DFT results

Task: estimate the optB88-vdW result for ordered FeS$_{0.25}$Te$_{0.75}$ in Pmm2.
Answer: total magnetic moment per atom 0.60 Bohr magnetons per atom